formula, system, method, remark, work function (5.8 per nm²) [eV], mean Bader charge per adsorbate (5.8 per nm²) [e]
cyclopentadienyl adsorbates on molybdenum (111), in-plane cell area 1.55 nm², rev-vdW-DF2, "at best metastable in rev-vdW-DF2; a forced packing, past saturation", 4.43, -0.49